Calculated properties

[LDA on r2SCAN+rVV10 geometries] wurtzite AlN(0001) film sandwiched between Ti-terminated TiN(111) electrodes under short-circuit conditions, 8 cation planes thick, rock-salt TiN strained to fit the film, abrupt single-domain model, with 1/3 N added for each outermost cation at its top interface, at the bottom electrode (remark: the same calculation in r2SCAN+rVV10 missed its lab check; includes any change in the interface's bonding): switching-induced shift of the electron injection barrier (P away from minus toward the electrode) = -0.26 eV
[spin-polarized r2SCAN+rVV10 on geometries relaxed without spin] (001)-oriented ferroelectric PbTiO3 film (P4mm) sandwiched between short-circuited ruthenium-terminated RuAl(001) electrodes, 16 cation planes thick, ending in TiO2 below and PbO above, CsCl-type RuAl strained to fit the film, abrupt single-domain model, at the top electrode (remark: the same calculation in r2SCAN+rVV10 missed its lab check; the electrode is strained by up to 8.0%; carriers spilled into the film in r2SCAN+rVV10, so barriers and fields reflect a pinned band edge, not the interface; includes any change in the interface's bonding): switching-induced shift of the electron injection barrier (P away from minus toward the electrode) = -0.20 eV
[RPBE on r2SCAN+rVV10 geometries] short-circuited LaNiO3(001)/HfO2(001)/LaNiO3(001) capacitor with a polar Pca2_1 film and LaO-terminated electrodes, thickness 8 cation planes, electrode cubic perovskite LaNiO3 matched to the film lattice, ideal abrupt monodomain model, polarization measured from the cubic fluorite reference (remark: the same calculation in r2SCAN+rVV10 missed its lab check; the electrode is strained by up to 6.6%; an electrode reconstructed; includes any change in the interface's bonding): switching-induced shift of the electron injection barrier (P away from minus toward the electrode) = 0.32 eV
[RPBE on r2SCAN+rVV10 geometries] a shorted capacitor of wurtzite Zn0.67Mg0.33O (0001) between Cu(111) electrodes, 8 cation planes thick, ordered alloy with zigzag chains of the rarer cation, fcc Cu strained to fit the film, abrupt single-domain model (remark: the same calculation in r2SCAN+rVV10 missed its lab check; a band edge is near the Fermi level in r2SCAN+rVV10, so carriers may spill into the film; includes any change in the interface's bonding): switching-induced shift of the electron injection barrier (P away from minus toward the electrode) = -0.31 eV
[PBEsol with a finer k-mesh on r2SCAN+rVV10 geometries] a shorted capacitor of polar (Pca21) Hf0.5Zr0.5O2 (001) between Ta-ended TaN(111) electrodes, 8 cation planes thick, ordered alloy, rock-salt TaN strained to fit the film, abrupt single-domain model, polarization counted from cubic fluorite, with 1/2 H added for each outermost cation at its top interface, at the bottom electrode (remark: the same calculation in r2SCAN+rVV10 missed its lab check; an electrode reconstructed; includes any change in the interface's bonding): switching-induced shift of the electron injection barrier (P away from minus toward the electrode) = -0.76 eV
[PBEsol on r2SCAN+rVV10 geometries] shorted metal-ferroelectric-metal structure of Pca2_1 Hf0.5Zr0.5O2(001) with W(110) as top and bottom electrodes, 8 cation planes thick, ordered alloy, bcc W strained to fit the film, abrupt single-domain model, polarization counted from cubic fluorite, with Mg in place of all the outermost cations and 1 O removed for each outermost cation at its top interface, at the bottom electrode (remark: the same calculation in r2SCAN+rVV10 missed its lab check; includes any change in the interface's bonding): switching-induced shift of the electron injection barrier (P away from minus toward the electrode) = -0.29 eV
[RPBE on r2SCAN+rVV10 geometries] shorted metal-ferroelectric-metal structure of Pca2_1 ZrO2(001) with Au(111) as top and bottom electrodes, MFM stack with abrupt interfaces, single-domain FE of 8 cation layers, FCC gold strained to the FE lattice, P counted from nonpolar cubic fluorite (remark: the same calculation in r2SCAN+rVV10 missed its lab check; an electrode reconstructed; includes any change in the interface's bonding): switching-induced shift of the electron injection barrier (P away from minus toward the electrode) = -0.16 eV
[spin-polarized r2SCAN+rVV10 on geometries relaxed without spin] (001)-oriented polar orthorhombic Hf0.5Zr0.5O2 (space group Pca2_1) between short-circuited titanium-terminated TiN(111) electrodes, 8 cation planes thick, ordered alloy, at +1% biaxial strain, rock-salt TiN strained to fit the film, abrupt single-domain model, polarization counted from cubic fluorite (remark: the same calculation in r2SCAN+rVV10 missed its lab check; includes any change in the interface's bonding): switching-induced shift of the electron injection barrier (P away from minus toward the electrode) = 0.08 eV
[TASK on r2SCAN+rVV10 geometries] a shorted capacitor of polar (Pca21) Hf0.5Zr0.5O2 (111) between Ir(111) electrodes, 6 cation planes thick, ordered alloy, fcc Ir strained to fit the film, abrupt single-domain model, polarization counted from cubic fluorite, with 1 O added for each outermost cation at its top interface, at the bottom electrode (remark: the same calculation in r2SCAN+rVV10 missed its lab check; includes any change in the interface's bonding): switching-induced shift of the electron injection barrier (P away from minus toward the electrode) = -0.12 eV
[spin-polarized r2SCAN+rVV10 on geometries relaxed without spin] shorted MIM capacitor with a wurtzite Al0.67Sc0.33N(0001) dielectric and Pt(111) electrodes, 8 cation planes thick, ordered alloy with zigzag chains of the rarer cation, fcc Pt strained to fit the film, single domain, with 1/3 O added for each outermost cation at its top interface, at the top electrode (remark: the same calculation in r2SCAN+rVV10 missed its lab check; an interface reacted; includes any change in the interface's bonding): switching-induced shift of the electron injection barrier (P away from minus toward the electrode) = 0.58 eV
[RPBE on r2SCAN+rVV10 geometries] a shorted capacitor of wurtzite Zn0.67Mg0.33O (0001) between N-ended MoN(0001) electrodes, 8 cation planes thick, ordered alloy with zigzag chains of the rarer cation, NiAs-type MoN strained to fit the film, abrupt single-domain model (remark: the same calculation in r2SCAN+rVV10 missed its lab check; an electrode reconstructed; carriers spilled into the film in r2SCAN+rVV10, so barriers and fields reflect a pinned band edge, not the interface; includes any change in the interface's bonding): switching-induced shift of the electron injection barrier (P away from minus toward the electrode) = 0.49 eV
[RPBE on r2SCAN+rVV10 geometries] shorted metal-ferroelectric-metal structure of Pca2_1 Hf0.5Zr0.5O2(111) with Ru(0001) as top and bottom electrodes, 6 cation planes thick, ordered alloy, hcp Ru strained to fit the film, abrupt single-domain model, polarization counted from cubic fluorite, with Ge in place of all the outermost cations at its top interface, at the top electrode (remark: the same calculation in r2SCAN+rVV10 missed its lab check; includes any change in the interface's bonding): switching-induced shift of the electron injection barrier (P away from minus toward the electrode) = 0.15 eV